Relaxed structures from a DFT study of a free-standing (110) film of 10 cation layers cut from zinc blende (F-43m) ZnO; indexed on a 4.5 × 4.5 × 4.5 Å cell, 2×2 cell, with 3 HF taken up on each face per 58 Å² cell

They can include metastable forms, forms that only their symmetry keeps from distorting, and reference structures, such as a clean host or a free molecule. Many lattices were held, and may come from another functional. Learned potentials proposed many of the starting structures, and made any amorphous part.

A film (6 F, 6 H, 40 O and 40 Zn atoms), relaxed in r2SCAN+rVV10:
92
Lattice="6.4283 0 0 0 9.091 0 0 0 30.8" pbc="T T F"
F 4.833 1.177 7.02
H 1.62 1.886 6.986
O 1.62 0.922 7.097
F 4.834 5.592 7.252
H 4.834 2.577 7.644
H 4.831 7.28 7.56
Zn 0.006 0.213 7.945
Zn 3.231 0.215 7.95
O 1.619 3.665 8.089
Zn 3.302 4.552 8.184
Zn 6.366 4.554 8.185
O 4.832 8.021 8.206
O 4.834 3.292 8.34
F 1.616 7.804 8.292
Zn 1.619 2.343 9.583
O 0.048 1.124 9.729
O 3.189 1.123 9.737
O 3.268 5.681 9.799
O 6.395 5.681 9.802
Zn 4.831 6.855 9.838
Zn 1.618 6.694 9.898
Zn 4.833 2.138 9.96
Zn 0.045 0.01 11.34
O 1.617 3.387 11.316
Zn 3.192 0.014 11.356
O 4.831 3.392 11.446
Zn 0.011 4.517 11.4
Zn 3.222 4.516 11.394
O 1.619 7.932 11.407
O 4.832 8.003 11.408
Zn 1.617 2.278 12.943
O 0.019 1.13 12.97
O 3.214 1.126 12.992
Zn 4.83 2.242 13.047
O 0.005 5.679 12.992
O 3.228 5.679 12.985
Zn 1.617 6.811 13.023
Zn 4.83 6.828 12.991
Zn 3.22 0.003 14.611
O 1.616 3.403 14.57
O 4.83 3.407 14.624
Zn 0.009 4.544 14.602
Zn 3.223 4.542 14.591
O 1.617 7.953 14.616
O 4.828 7.956 14.604
Zn 0.011 9.087 14.572
O 0.009 1.136 16.178
O 3.22 1.131 16.231
Zn 1.615 2.274 16.186
Zn 4.829 2.267 16.226
O 0.007 5.683 16.205
O 3.221 5.68 16.193
Zn 1.616 6.818 16.225
Zn 4.826 6.82 16.212
O 1.609 3.406 17.802
O 4.831 3.409 17.826
Zn 3.219 4.539 17.787
Zn 0.006 4.556 17.819
O 1.621 7.95 17.831
O 4.818 7.949 17.824
Zn 0.006 9.065 17.756
Zn 3.219 0.007 17.859
O 0.004 1.124 19.358
Zn 1.612 2.249 19.399
Zn 4.823 2.246 19.417
O 0.005 5.733 19.4
O 3.218 5.662 19.401
O 3.217 1.118 19.486
Zn 1.646 6.834 19.463
Zn 4.792 6.834 19.457
Zn 0.004 8.96 20.843
Zn 3.218 4.428 20.912
O 1.567 3.412 20.999
O 4.868 3.414 21.01
Zn 0.004 4.586 20.97
O 1.648 7.947 21.075
O 4.787 7.947 21.071
Zn 3.217 0.077 21.218
O 0.004 1.023 22.464
F 3.217 5.539 22.517
Zn 1.537 2.283 22.616
Zn 4.901 2.283 22.623
O 0.004 5.756 22.6
O 3.218 1.397 22.716
Zn 1.605 7.043 22.861
Zn 4.829 7.042 22.859
H 0.004 0.309 23.161
H 0.004 5.017 23.248
F 0.008 3.324 23.55
O 3.218 7.751 23.709
F 0.003 8.003 23.788
H 3.218 8.716 23.814

A film (6 F, 6 H, 40 O and 40 Zn atoms), relaxed in r2SCAN+rVV10:
92
Lattice="6.4283 0 0 0 9.091 0 0 0 31.6" pbc="T T F"
F 4.82 5.743 7.018
H 1.605 6.457 6.989
O 1.605 5.492 7.098
F 4.815 1.066 7.253
H 4.819 2.755 7.555
H 4.818 7.143 7.643
Zn 3.218 4.78 7.944
Zn 6.421 4.78 7.945
O 1.604 8.23 8.085
Zn 3.285 0.028 8.186
Zn 6.351 0.027 8.179
O 4.819 3.495 8.202
F 1.606 3.279 8.289
O 4.818 7.857 8.34
Zn 1.606 6.907 9.578
O 0.036 5.687 9.731
O 3.176 5.687 9.729
O 3.255 1.154 9.803
O 6.384 1.155 9.794
Zn 4.82 2.325 9.831
Zn 1.605 2.169 9.896
Zn 4.82 6.701 9.958
Zn 0.033 4.573 11.344
Zn 3.18 4.573 11.341
O 1.608 7.948 11.312
O 1.607 3.402 11.407
O 4.82 3.472 11.402
O 4.821 7.955 11.444
Zn 0.002 9.077 11.386
Zn 3.212 9.08 11.4
Zn 1.608 6.836 12.937
O 3.219 1.142 12.998
O 6.425 1.146 12.976
Zn 1.609 2.274 13.02
Zn 4.821 2.293 12.98
O 0.009 5.688 12.976
O 3.206 5.688 12.973
Zn 4.821 6.803 13.043
Zn 0.001 -0.001 14.572
Zn 3.215 0.008 14.613
O 1.608 3.416 14.611
O 4.822 3.419 14.594
Zn 0.003 4.554 14.583
Zn 3.213 4.552 14.576
O 1.61 7.957 14.567
O 4.82 7.962 14.623
O 0.001 1.143 16.172
O 3.215 1.142 16.226
Zn 1.607 2.277 16.215
Zn 4.823 2.279 16.196
O 0.002 5.693 16.188
O 3.214 5.684 16.186
Zn 1.612 6.827 16.185
Zn 4.818 6.82 16.227
Zn 0.002 9.065 17.744
O 1.601 3.414 17.821
O 4.829 3.412 17.81
Zn 3.215 4.542 17.78
Zn 0.001 4.566 17.799
O 1.622 7.956 17.8
O 4.808 7.962 17.824
Zn 3.213 0.023 17.857
O 0.001 1.115 19.347
Zn 1.61 2.24 19.411
Zn 4.819 2.239 19.402
O 3.214 5.665 19.4
O 0 5.78 19.359
Zn 1.657 6.859 19.441
O 3.214 1.116 19.487
Zn 4.771 6.856 19.455
Zn 6.426 8.963 20.838
Zn 3.214 4.394 20.889
Zn 0 4.596 20.883
O 1.545 3.422 20.991
O 4.883 3.421 20.984
O 1.661 7.96 21.073
O 4.765 7.961 21.081
Zn 3.213 0.129 21.278
O 0 1.016 22.446
F 3.217 5.546 22.49
O 6.427 5.709 22.555
O 3.214 1.519 22.652
Zn 1.511 2.337 22.659
Zn 4.918 2.337 22.655
Zn 1.577 6.995 22.792
Zn 4.841 6.993 22.797
H 6.426 0.315 23.145
H -0.001 4.935 23.182
F 3.206 7.721 23.642
O 6.427 3.337 23.657
F 6.422 7.935 23.766
H 6.425 3.215 24.611

A film (6 F, 6 H, 40 O and 40 Zn atoms), relaxed in r2SCAN+rVV10:
92
Lattice="6.4283 0 0 0 9.091 0 0 0 31.8" pbc="T T F"
H 4.839 1.187 7.008
O 4.837 1.135 7.967
F 1.62 0.88 8.06
F 4.813 5.582 8.202
H 4.824 2.565 8.624
H 4.806 7.219 8.604
Zn 3.256 0.209 8.938
Zn 6.4 0.194 8.938
O 1.599 3.746 9.13
Zn 3.295 4.564 9.174
Zn 6.332 4.568 9.183
O 4.807 7.966 9.244
O 4.815 3.292 9.324
F 1.576 7.846 9.3
Zn 1.604 2.372 10.523
O 0.043 1.13 10.685
O 3.165 1.129 10.692
O 3.255 5.687 10.802
O 6.369 5.687 10.811
Zn 4.82 2.144 10.94
Zn 1.598 6.684 10.884
Zn 4.812 6.852 10.89
Zn 0.041 0.028 12.316
Zn 3.169 0.032 12.329
O 1.603 3.374 12.302
O 4.816 3.384 12.432
Zn 0.003 4.506 12.392
Zn 3.203 4.506 12.381
O 1.605 7.94 12.386
O 4.818 8.037 12.421
Zn 1.607 2.28 13.932
O 0.009 1.133 13.953
O 3.201 1.128 13.976
Zn 4.819 2.239 14.036
O 3.218 5.681 13.967
O 6.423 5.681 13.978
Zn 1.607 6.815 14.001
Zn 4.82 6.833 13.984
Zn 3.211 0.004 15.596
O 1.607 3.407 15.558
O 4.821 3.409 15.608
Zn 0 4.546 15.588
Zn 3.215 4.545 15.573
O 1.608 7.953 15.598
O 4.82 7.959 15.596
Zn 0.003 9.088 15.554
O 0.002 1.139 17.159
O 3.212 1.134 17.213
Zn 1.608 2.276 17.172
Zn 4.822 2.268 17.209
O 0 5.685 17.191
O 3.214 5.682 17.177
Zn 1.61 6.819 17.206
Zn 4.819 6.82 17.2
Zn 0.001 9.069 18.738
Zn 3.214 0.01 18.842
O 1.603 3.409 18.786
O 4.826 3.412 18.808
Zn 3.214 4.541 18.77
Zn 0.001 4.559 18.805
O 1.616 7.953 18.812
O 4.813 7.953 18.808
O 0.001 1.128 20.339
Zn 1.61 2.253 20.382
Zn 4.819 2.25 20.399
O 0.001 5.737 20.383
O 3.215 5.667 20.382
Zn 1.642 6.838 20.444
Zn 4.788 6.838 20.441
O 3.214 1.122 20.468
Zn 0.001 8.965 21.825
Zn 3.215 4.433 21.894
O 1.565 3.417 21.98
O 4.865 3.42 21.991
Zn 0.001 4.592 21.954
O 1.645 7.953 22.055
O 4.785 7.952 22.053
Zn 3.215 0.082 22.201
O 0.002 1.028 23.445
F 3.213 5.55 23.495
Zn 1.535 2.289 23.596
Zn 4.899 2.289 23.603
O 0.001 5.763 23.584
O 3.216 1.404 23.696
Zn 1.603 7.049 23.842
Zn 4.828 7.049 23.841
H 0.002 0.315 24.143
H 0.002 5.024 24.231
F 0.005 3.33 24.527
O 3.216 7.764 24.685
F 0.001 8.01 24.773
H 3.216 8.729 24.792
